Computed values

- α-cristobalite SiO2(101) with 4.9 NH2 per nm², band of the symmetric N-H stretch of hydrogen-bonded NH2 bonded to Si (one mode per cell) at the reacting site after the step N-H* + Hf(NEtMe)4 → N-Hf(NEtMe)3* + HNEtMe, 1.6 nm² cell: rev-vdW-DF2 (remark: such values missed their lab check in r2SCAN+rVV10; one of several forms of this termination; the product may have lower forms) harmonic frequency 3308 cm-1
- glassy MgSiO₃, reaction Si-O + H2O → Si-OH + H-O of one molecule with one Si-O bond, at one 1.71 Å bond picked for a low product, with the attacked Si bonded to 4 O, and the leaving O to 2 Si and 1 Mg at angles of 112° and 112° to the bond, at the transition state: r2SCAN+rVV10 (remark: a learned potential made the glass; other bonds change too) wavenumber of the imaginary mode with the remaining glass immobilised 265 cm-1, distance between the attacked Si and the leaving O 1.80 Å, Si···O separation of the attacked centre and the guest molecule's O 2.14 Å, distance d(O–H) between the molecule's O and the H being transferred 1.41 Å, distance of the transferred hydrogen atom from the leaving oxygen atom 1.06 Å
- gaseous CuCl(OH)⁺, triplet, cation of: chloro(hydroxo)copper: ωB97X-D3(BJ) (remark: a ground state's spin is unsure) harmonic wave number ν̃ of vibration 1 of 6 in order of increasing energy 73 cm-1, harmonic wave number ν̃ of vibration 2 of 6 in order of increasing energy 125 cm-1, harmonic wave number ν̃ of vibration 3 of 6 in order of increasing energy 331 cm-1, harmonic wave number ν̃ of vibration 4 of 6 in order of increasing energy 420 cm-1, harmonic wave number ν̃ of vibration 5 of 6 in order of increasing energy 531 cm-1, harmonic wave number ν̃ of vibration 6 of 6 in order of increasing energy 3696 cm-1
- gas-phase electron-impact dissociative ionization VCl + e⁻ → Cl⁺ + V + 2e⁻: B2GP-PLYP-D3(BJ)//ωB97X-D3(BJ) (remark: not checked against measurements; a ground state's spin is unsure) Eth (thermochemical, 0 K) 17.07 eV
- transition state in the aqueous cleavage of the Si-O bond of Si(CH3)3-OSi(OH)3 (a cluster model of a silylated oxide or low-k film) by water (helped by acetic acid), 3 further explicit waters, etchant at 1 mol/L, direct path with no adduct; at this point: Si-O forms, Si-O breaks and H transfer: ωB97M-V/SMD//B3LYP-D4 Si-O WBO (bond to leaving group) 0.37, intrinsic atomic orbital partial charge on the central silicon atom 1.49 e, IAO atomic charge on the departing O atom -0.90 e, Wiberg bond order of the Si–O bond being formed 0.32
- clean Ru(0001) surface, reaction [C2H3O2]* + HfCp(OMe)3 → OMe* + [C2H3O2]Hf(C5H5)(OMe)2* (HfCp(OMe)3 = (cyclopentadienyl)trimethoxohafnium) at a full inhibitor layer of acetic acid (bound by AcOH → C2H3O2* + ½ H2; 7.6 per nm²), less one molecule per cell,, A = 1.57 nm² per cell: r2SCAN+rVV10 (remark: not checked against measurements; from a constrained structure, not a true saddle) transition-state energy referenced to the reactants at infinite separation 0.06 eV, Ea from the adsorbed state 0.94 eV
- m-ZrO₂ (P21/c) with Ce on 12.5% of cation sites, layered dopant ordering in contiguous cation planes normal to the polar-phase c axis, fully relaxed Zr₂₈Ce₄O₆₄ supercell: HSE06 (remark: not checked against measurements) shortest pseudocubic lattice parameter 5.202 Å, intermediate axis length of the pseudocubic unit cell 5.229 Å, longest cell edge in the pseudocubic setting 5.381 Å
- gas-phase abstraction Ru(C6H6)(chd) + OH → Ru(cyclo[CH2CHCHCHCHCH])(C6H6) + H2O, chd: 1,3-cyclohexadiene: PW6B95-D3(BJ)//ωB97X-D3(BJ) (remark: the same calculation in ωB97M-V missed its lab check on activation energies; part of the path wasn't followed, so the barrier may be higher) H(TS) − H(separated reactants) at 298 K on the doublet (S = 1/2) surface -63.2 kJ mol⁻¹
- bare α-Al2O3(0001), C atom (in C9H24HfN3; bonded to 3 H and C; 2.9 Å above the adsorbate-free surface's top heavy atom) of the adsorbed product of the step Hf(NEtMe)4 → Hf(NEtMe)3* + NEtMe*, coverage 0.73 per nm²: r2SCAN+rVV10 (remark: the product may have lower forms) bond length d(C-H) 1.09 Å, bond length d(C-C) 1.52 Å
- Si₀.₅Ge₀.₅(100)-(2×1) with Cl-capped dimers (one Cl per dimer atom) and adsorbed XeF₂, molecularly adsorbed at 0.82 per nm²: r2SCAN+rVV10 (remark: one random arrangement of the alloy; at best metastable, as a reacted form is lower in r2SCAN+rVV10) net Bader charge of the adsorbate -0.03 e, ΔE_vac on adsorption -0.10 eV
- Zn and Hf co-doped wurtzite Al₀.₆₇Sc₀.₃₃N (2.08% and 2.08% of cation sites, respectively), unstressed, disorder represented by a single Al₃₀Sc₁₆HfZnN₄₈ quasirandom cell: PBEsol (remark: the same calculation in r2SCAN+rVV10 missed its lab check) electronic dielectric constant in the basal plane 5.50, high-frequency dielectric constant parallel to the c axis 5.85
- amorphous In-Zn-O with In:Zn = 1:1, O atom (bonded to 4 In at 2.12 to 2.33 Å), defect-free, melt-quenched sample 3: HSE06 on r2SCAN geometries (remark: such values missed their lab check; a learned potential made the glass) oxygen-17 quadrupolar coupling C_Q 2.46 MHz
- perovskite phase of CaTiO₃, (111) film at 0% biaxial strain, space group Pnma, pseudocubic axes a ≤ b ≤ c: LDA (remark: not checked against measurements; functionals disagree on whether it's polar) point-charge polarization with formal ionic charges 0.0 μC cm⁻²
- the reaction MoO2Cl2* + B* → MoO2Cl* + BCl* on Mo(110) precovered with 23.2 B per nm², 1.12 nm² cell: r2SCAN+rVV10//rev-vdW-DF2 (remark: the same calculation in rev-vdW-DF2 missed its lab check on clean surfaces' barriers; the barrier may be far too high, as the path may not begin at the reactant's lowest pose; it binds differently on the clean surface) transition-state energy relative to that on the clean surface, both referenced to the gas phase 4.21 eV
- gaseous InHCl⁺, singlet, cation of: chlorohydridoindium: ωB97X-D3(BJ) ZPE correction 0.212 eV
- ferroelectric Pca2_1 HfO₂(111) film sandwiched between Ru(0001) electrodes under short-circuit conditions, 4 cation layers thick, hcp Ru strained to match the film, abrupt interfaces, single domain, polarization relative to cubic fluorite: r2SCAN+rVV10 (remark: not checked against measurements) avg. out-of-plane polar cation–anion offset (bulk) 0.17 Å
- sublimation Ga2(C2H7N2)2H4(s) → Ga2(C2H7N2)2H4(g) (C2H7N2 has SMILES CN(C)[NH-]), molecular crystal, space group Cc, 2 formula units per primitive cell: r2SCAN-D4//rev-vdW-DF2 (remark: the same calculation in rev-vdW-DF2 missed its lab check on differences between like compounds) sublimation energy at 0 K without ZPE 98.0 kJ mol⁻¹, subl. enthalpy (298 K) 92.5 kJ mol⁻¹, D4 London dispersion contribution to the sublimation energy (no vibrations) 53.8 kJ mol⁻¹
- clean Cu(111) surface, reaction [C3H6Cl2Si]H* + RuO4 → [C3H6Cl2Si]ORuO2(OH)* at a full inhibitor layer of trichloro(propyl)silane (bound by Si(nPr)Cl3 → SiC3H7Cl2* + Cl*; 2.0 per nm²), surface cell area 1.48 nm², p = 10 Pa: transition-state theory on rev-vdW-DF2//r2SCAN+rVV10 (remark: not checked against measurements; an unconfirmed saddle; the product can fall back, so it assumes a further step that takes 1 s; with estimated vibrations) log10 of the site-normalised net rate (s⁻¹) at 150 °C, parallel reactions not considered -7.2, log10 of the site-normalised net rate (s⁻¹) at 250 °C, parallel reactions not considered -7.5, log10 of the site-normalised net rate (s⁻¹) at 350 °C, parallel reactions not considered -8.2
- O vacancy near the amorphous HfO₂/amorphous In₃GaZn₂O₈ interface, site with 1 Ga, 1 In and 1 Zn neighbors in amorphous In₃GaZn₂O₈, 6.6 Å away from interface 2, electron chemical potential at the a-In₃GaZn₂O₈ VBM, with respect to O₂ molecules: r2SCAN (remark: one site in one model; not checked against measurements) E_f (q = 0) 3.59 eV
- the aqueous cleavage of the Si-N bond of Si(NH2)2F-NHSiH3 (a cluster model of silicon nitride) by HF, 1 further explicit water, etchant at 1 mol/L, associative path: DLPNO-CCSD(T)/CBS//B3LYP-D4 plus ωB97M-V/SMD solvation (remark: this method missed its lab check; probably overstates the barrier, as another protonated group would leave first; ωB97M-V's Si-N barriers are far below those from measured etch rates) Gibbs energy of activation at 25 °C taken as the largest increase from the reactants or any preceding minimum 89.9 kJ mol⁻¹, log10 of the Eyring rate constant per bond (s⁻¹) at 25 °C and 1 M etchant -3.0
- the reaction OH* → H* + O* on Mo/Si-terminated tetragonal MoSi2(110): harmonic transition-state theory on r2SCAN+rVV10//rev-vdW-DF2 (remark: the same calculation in rev-vdW-DF2 missed its lab check on barriers) log10 of the forward rate constant in s⁻¹ at 200 °C 6.3, log10 of the forward rate constant in s⁻¹ at 300 °C 7.5, log10 of the forward rate constant in s⁻¹ at 400 °C 8.3, log10 of the reverse rate coefficient in s⁻¹ per surface site at 300 °C, for unit coverages of the reacting species 2.6
- nickel monoaluminide (NiAl) (Pm3̄m, cubic), free-standing (111) slab, 1.07 nm thick,, 13 atomic layers, Al-terminated on both sides, ordered N adlayer of 7.1 atoms/nm² on the top surface: PBEsol on rescaled r2SCAN geometries (remark: not checked against measurements) E_ads per N atom (vs. ½ N₂, negative = exothermic, ZPE excluded) -0.30 eV
- amorphous In-Zn-O with In:Zn = 1:3, O atom (neighbours Zn at 1.95 Å (which has 3 O), Zn at 1.98 Å (4 O), Zn at 2.10 Å (3 O), In at 2.22 Å (6 O), Zn at 2.41 Å (4 O); 2.23 Å from the defect) at an O vacancy holding one H (charge -1; as H on metal; the missing O was bonded to 4 Zn; nearest metals Zn at 1.3 Å, Zn at 1.7 Å, Zn at 1.7 Å, Zn at 2.8 Å and In at 3.3 Å): LAK ΔSCF on r2SCAN geometries (remark: not checked against measurements; a learned potential made the glass; it may ionize in a larger cell; metals trap two of the electrons, and in HSE06 such forms are almost never as stable as charge +1; includes a lasting rearrangement of the glass; without the cell's charged background, about 0.2 eV higher per unit of positive charge) O 1s binding energy relative to the average for oxygen in the defect-free film -0.64 eV
- gas-phase dissociation GaMe2F → GaMe2 + F: B2GP-PLYP-D3(BJ)//ωB97X-D3(BJ) (remark: not checked against measurements) dissociation energy at 0 K 5.83 eV